{"compound": "Al₄Ga₂LaZn", "space_group": "P4/mmm", "method": "DFT-PBEsol", "cell volume per atom [Å³/atom]": 19}
{"compound": "K2CdO2", "space_group": "I4/mmm", "method": "DFT-HSE06", "E_form [eV/atom]": -1.1}